Simulation summary

We ran r2SCAN meta-GGA on a tetragonal Ti4N5(001) slab in I4/m (remark: on (001), nearest to N and Ti) and found that its r2SCAN E_act for surface dissociation of H2 (gas-phase initial state) is 0.50 eV, its E_a(H2* dissociation, r2SCAN) is 0.59 eV, its DFT-r2SCAN transition-state energy for bond cleavage in H2 is 0.50 eV and its dissociative chemisorption energy of H2 with fragments on neighbouring sites at the r²SCAN level is 0.15 eV.
We ran r2SCAN meta-GGA on an orthorhombic ZrTiSi3Sb(010) slab in Cmcm (remark: on (010), nearest to Sb) and found that its r2SCAN E_act for surface dissociation of H2 (gas-phase initial state) is 0.99 eV, its DFT-r2SCAN transition-state energy for bond cleavage in H2 is 0.99 eV and its dissociative chemisorption energy of H2 with fragments on neighbouring sites at the r²SCAN level is 0.08 eV.
We ran r2SCAN meta-GGA on an orthorhombic Fe3ZnAlB3(010) slab in Cmcm (remark: on (010), nearest to Zn) and found that its r2SCAN E_act for surface dissociation of H2 (gas-phase initial state) is 1.10 eV, its DFT-r2SCAN transition-state energy for bond cleavage in H2 is 1.10 eV and its dissociative chemisorption energy of H2 with fragments on neighbouring sites at the r²SCAN level is 0.03 eV.
We ran r2SCAN meta-GGA on a trigonal AlB(0001) slab in P-3m1 and found that its r2SCAN E_act for surface dissociation of H2 (gas-phase initial state) is 1.09 eV, its DFT-r2SCAN transition-state energy for bond cleavage in H2 is 1.09 eV and its dissociative chemisorption energy of H2 with fragments on neighbouring sites at the r²SCAN level is 0.44 eV.
When a tetragonal TaPt5Si(001) slab in P4/mmm is calculated with r2SCAN meta-GGA (remark: on (001), nearest to Pt), the r2SCAN E_act for surface dissociation of H2 (gas-phase initial state) is 0.67 eV, the DFT-r2SCAN transition-state energy for bond cleavage in H2 is 0.67 eV and the dissociative chemisorption energy of H2 with fragments on neighbouring sites at the r²SCAN level is -0.12 eV.
When the (100) surface of YPdSi3 in I4mm is calculated with r2SCAN meta-GGA (remark: on (100), nearest to Si and Y), the r2SCAN E_act for surface dissociation of H2 (gas-phase initial state) is 0.79 eV, the E_a(H2* dissociation, r2SCAN) is 0.99 eV, the DFT-r2SCAN transition-state energy for bond cleavage in H2 is 0.79 eV and the dissociative chemisorption energy of H2 with fragments on neighbouring sites at the r²SCAN level is 0.73 eV.
We ran r2SCAN meta-GGA on a monoclinic PdAu5Cd(31-1) slab in Cm and found that its r2SCAN E_act for surface dissociation of H2 (gas-phase initial state) is 0.21 eV, its E_a(H2* dissociation, r2SCAN) is 0.35 eV, its DFT-r2SCAN transition-state energy for bond cleavage in H2 is 0.21 eV, its r2SCAN molecular adsorption energy of H2 is -0.14 eV and its dissociative chemisorption energy of H2 with fragments on neighbouring sites at the r²SCAN level is -0.05 eV.
When a tetragonal ThNiSi3(100) slab in I4mm is calculated with r2SCAN meta-GGA (remark: on (100), nearest to Ni), the r2SCAN E_act for surface dissociation of H2 (gas-phase initial state) is 0.23 eV, the E_a(H2* dissociation, r2SCAN) is 0.39 eV and the DFT-r2SCAN transition-state energy for bond cleavage in H2 is 0.23 eV.
We ran r2SCAN meta-GGA on the (210) surface of LuPtGa in Pnma and found that its r2SCAN E_act for surface dissociation of H2 (gas-phase initial state) is 0.04 eV, its dissociative chemisorption energy of H2 with fragments on neighbouring sites at the r²SCAN level is -0.73 eV and its r2SCAN molecular adsorption energy of H2 is -0.18 eV.
We ran r2SCAN meta-GGA on a rhombohedral Ti5Sn3C3(0001) slab in R3m and found that its r2SCAN E_act for surface dissociation of H2 (gas-phase initial state) is 0.82 eV, its DFT-r2SCAN transition-state energy for bond cleavage in H2 is 0.82 eV and its dissociative chemisorption energy of H2 with fragments on neighbouring sites at the r²SCAN level is 0.11 eV.
When an orthorhombic Pr3Cu4Ge4(011) slab in Immm is calculated with r2SCAN meta-GGA (remark: on (011), nearest to Ge and Pr), the r2SCAN E_act for surface dissociation of H2 (gas-phase initial state) is 0.21 eV, the E_a(H2* dissociation, r2SCAN) is 0.38 eV, the DFT-r2SCAN transition-state energy for bond cleavage in H2 is 0.21 eV and the dissociative chemisorption energy of H2 with fragments on neighbouring sites at the r²SCAN level is 0.03 eV.
We ran r2SCAN meta-GGA on an orthorhombic Nd3Cu4Ge4(121) slab in Immm (remark: on (121), nearest to Cu) and found that its r2SCAN E_act for surface dissociation of H2 (gas-phase initial state) is 0.05 eV, its E_a(H2* dissociation, r2SCAN) is 0.22 eV and its DFT-r2SCAN transition-state energy for bond cleavage in H2 is 0.05 eV.
When a trigonal ThAlSi2(0001) slab in P-3m1 is calculated with r2SCAN meta-GGA, the r2SCAN E_act for surface dissociation of H2 (gas-phase initial state) is 0.92 eV, the DFT-r2SCAN transition-state energy for bond cleavage in H2 is 0.92 eV and the dissociative chemisorption energy of H2 with fragments on neighbouring sites at the r²SCAN level is -0.48 eV.
When the (10-14) surface of ScTiN2 in R-3m is calculated with r2SCAN meta-GGA, the r2SCAN E_act for surface dissociation of H2 (gas-phase initial state) is 0.60 eV, the E_a(H2* dissociation, r2SCAN) is 0.72 eV, the DFT-r2SCAN transition-state energy for bond cleavage in H2 is 0.60 eV, the r2SCAN molecular adsorption energy of H2 is -0.11 eV and the dissociative chemisorption energy of H2 with fragments on neighbouring sites at the r²SCAN level is 0.55 eV.
We ran r2SCAN meta-GGA on the (112) surface of ThCu2AsN in Cmcm (remark: on (112), nearest to Cu) and found that its r2SCAN E_act for surface dissociation of H2 (gas-phase initial state) is 0.37 eV, its E_a(H2* dissociation, r2SCAN) is 0.53 eV, its DFT-r2SCAN transition-state energy for bond cleavage in H2 is 0.37 eV and its dissociative chemisorption energy of H2 with fragments on neighbouring sites at the r²SCAN level is 0.06 eV.
We ran r2SCAN meta-GGA on a tetragonal ZrVAs(001) slab in I4/mmm and found that its r2SCAN E_act for surface dissociation of H2 (gas-phase initial state) is 0.11 eV, its E_a(H2* dissociation, r2SCAN) is 0.47 eV, its DFT-r2SCAN transition-state energy for bond cleavage in H2 is 0.11 eV, its r2SCAN molecular adsorption energy of H2 is -0.36 eV and its dissociative chemisorption energy of H2 with fragments on neighbouring sites at the r²SCAN level is -0.42 eV.
We ran r2SCAN meta-GGA on a tetragonal BaMg4Si3(102) slab in P4/mmm (remark: on (102), nearest to Ba and Si) and found that its r2SCAN E_act for surface dissociation of H2 (gas-phase initial state) is 0.42 eV, its E_a(H2* dissociation, r2SCAN) is 0.50 eV, its DFT-r2SCAN transition-state energy for bond cleavage in H2 is 0.42 eV and its dissociative chemisorption energy of H2 with fragments on neighbouring sites at the r²SCAN level is 0.23 eV.
We ran r2SCAN meta-GGA on a tetragonal HfGeTe(001) slab in P4/nmm (remark: on (001), nearest to Hf and Te) and found that its r2SCAN E_act for surface dissociation of H2 (gas-phase initial state) is 1.94 eV and its DFT-r2SCAN transition-state energy for bond cleavage in H2 is 1.94 eV.
We ran r2SCAN meta-GGA on an orthorhombic Ti2AlSi3(001) slab in Amm2 (remark: on the first side of (001), nearest to Ti) and found that its r2SCAN E_act for surface dissociation of H2 (gas-phase initial state) is 0.50 eV, its E_a(H2* dissociation, r2SCAN) is 0.80 eV and its DFT-r2SCAN transition-state energy for bond cleavage in H2 is 0.50 eV.
When the (0001) surface of ThAl2Si2 in P-3m1 is calculated with r2SCAN meta-GGA, the r2SCAN E_act for surface dissociation of H2 (gas-phase initial state) is 0.95 eV, the DFT-r2SCAN transition-state energy for bond cleavage in H2 is 0.95 eV and the dissociative chemisorption energy of H2 with fragments on neighbouring sites at the r²SCAN level is 0.22 eV.